Simulation summary

- Na2SrNpF8 (#119): r²SCAN+U μ_Np 2.65 Bohr magnetons
- NiRh5Pt4 (#123): r2SCAN μ_Ni 0.91 Bohr magnetons
- K2AgP4O12 (#9): r2SCAN μ_Ag 0.54 Bohr magnetons
- VCo5Ni6 (#71): r2SCAN μ_V -0.74 Bohr magnetons
- CsPbMn2Cl8 (#147): r²SCAN+U+rVV10 μ_Pb -0.12 Bohr magnetons, μ_Mn 4.18 Bohr magnetons
- Zr3VZn8 (#160): r2SCAN μ_V 2.55 Bohr magnetons
- VMnRuPt (Pmmm): r2SCAN μ_V -1.31 Bohr magnetons, μ_Mn 3.64 Bohr magnetons, μ_Ru 0.62 Bohr magnetons, μ_Pt 0.09 Bohr magnetons
- CaCrCuAs2 (I-4m2): r2SCAN μ_Cr 3.00 Bohr magnetons, μ_Cu -0.04 Bohr magnetons, μ_As -0.14 Bohr magnetons